First-principles data

crystal & space group & case & theory & result \\
\hline
Ca2La4Hf2ON & I4/mmm & - & PET-OMat-S (machine-learned potential) & bulk modulus 56 GPa \\
Ta2W2Nb & I4mm & - & MACE-MPA-0 (machine-learned potential) & bulk modulus 257 GPa \\
Sr2PdGa3 & P-6m2 & - & PET-OMat-S (machine-learned potential) & volume 26 Å³/atom \\
Ti3WC2As2 & P3m1 & - & TM & density of states within about 0.2 eV of the Fermi level 0.220 states/eV per atom \\
Ga5N2As3 & R3m & at 12 GPa & PBEsol+D3 & volume 16 Å³/atom \\
LaTiRh2Zn & I-4m2 & - & SevenNet-l3i5 (machine-learned potential) & energy of formation -0.7 eV/atom \\
wurtzite CdTe & P63mc & +0.5% uniaxial strain along [0001] & DFT-r2SCAN & lowest optical phonon at the zone centre (negative if imaginary) 28.65 cm⁻¹ \\
B3Sb2P & Cmc21 & - & DFT-HSE06 & calculated band gap 1.5 eV \\